Calculated properties

| Crystal | Symmetry | System | Functional | Result |
|---|---|---|---|---|
| lanthanum rhodium silicide LaRh6Si4 | P-6m2 | (11-21) face | r²SCAN | surface energy σ 1.94 J/m^2 |
| NaSrTa2O6F | Imma | - | HSE | calculated E_gap 5.28 eV |
| indium selenide In4Se3 | Pnnm | - | r²SCAN | compression modulus 28 GPa |
| Na4Ni5O10 | P-1 | - | Meep, on r2SCAN+U with the gap of HSE06 | wire-grid polarisation extinction ratio for 248 nm light 25.9 dB; WGP transmission T (λ = 248 nm) 45 % |